Q: What does r²SCAN+rVV10 give for a neutral In atom on Si's site in H-passivated Si(111) (surface supercell of 1.15 nm²)?
A: The average indium–host bond length in the first atomic layer of the surface is 2.59 Å, the average bond length between In in the second atomic layer and its host neighbors is 2.55 Å, the average bond distance ⟨r⟩ to the surrounding host atoms for In in the third atomic plane is 2.55 Å, the mean length of the In atom's bonds to the host (in the fourth atomic layer) is 2.53 Å, the mean length of the In atom's bonds to the host (in the eighth atomic layer) is 2.52 Å and the mean length of the In atom's bonds to the host (in the top atomic layer, without that site's H) is 2.47 Å.

Q: What does optB88-vdW//rev-vdW-DF2 give for the reaction AlH2(EtCp)* → AlH(EtCp)* + H* on Al-terminated RuAl(100) (remark: the same calculation in rev-vdW-DF2 missed its lab check)?
A: The activation barrier relative to the adsorbed reactant is 0.92 eV and the transition-state energy relative to the gas-phase reactant is -1.74 eV.